Simulation summary

ωB97M-V//ωB97X-D3(BJ) predicts that gaseous CoCp (name: (cyclopentadienyl)cobalt) (remark: not checked against measurements) has an EA_v of 0.55 eV.

PBE0-D3(BJ)//ωB97X-D3(BJ) gives gaseous AlBr2I (name: dibromoiodoaluminium) (remark: not checked against measurements) an EA_v of 0.43 eV, an EA_adiab of 1.71 eV and an anion vertical detachment energy of 2.74 eV.

r²SCAN-D4//ωB97X-D3(BJ) predicts that gaseous IrO2(OH) (name: hydroxodioxoiridium) (remark: not checked against measurements) has an EA_v of 1.62 eV, an EA_adiab of 2.12 eV and an anion vertical detachment energy of 2.33 eV.

CCSD(T)//ωB97X-D3(BJ) predicts that gaseous RuMe2 (name: dimethylruthenium) (remark: not checked against measurements; spin-contaminated) has an EA_v of 0.74 eV.